First-principles data

With DFT-PBEsol, we obtain for CsGaSe2 in C2/c an ε_s of 9.3.

Calculations on Zn4PdIr2 in I4/mmm with PET-OMAD-S (machine-learned potential) yield a bulk modulus K of 164 GPa.

Calculations on PNbO4 in Cmcm with EV93 yield a hole eff. mass (directional harmonic avg.) of 1.717 mₑ.

Calculations on Mg2Sc2Au4B in I4/mmm (on the lattice of Mg2Sc2Ir4B) with DFT (LDA) yield a near-Fermi-level density of states (DOS, window half-width ≈ 0.2 eV) of 0.542 states/eV per atom.